{"compound": "rhombohedral Lu2O3", "space_group": "R-3c, #167", "system": "S-on-O substitution, 1 of 18 replaced", "method": "HSE06 hybrid DFT", "lattice constant a [Å]": 5.704, "lattice constant c [Å]": 15.16, "mean distance from the doped site to its 4 nearest neighbours [Å]": 2.610, "change in volume per atom [%]": 3.656}
{"compound": "tetragonal GaPdRuHf (100) surface", "space_group": "I-4m2, #119", "system": "6.3 Å thick", "method": "r2SCAN meta-GGA", "surface energy [J/m²]": 2.08}